Within HSE06 hybrid DFT, interstitial H atom in the vicinity of the a-HfO2/a-SiO2 interface (1.8 Å into the amorphous HfO2 from interface 1, bonded to 1 O at charge +1, bonded to 2 Hf at charge -1) (remark: one site in one model; a metastable level; the H stays a proton, with its electrons on the stack's own atoms; not converged with the cell's size; this method missed its lab check) is found to have a (0/-1) charge transition level above the VBM of amorphous HfO2 of 2.93 eV, a trap level (0/-1) below EC of a-HfO2 of 2.63 eV, a (0/-1) charge transition level above the VBM of amorphous SiO2 of 3.73 eV and a trap level (0/-1) below EC of a-SiO2 of 3.74 eV.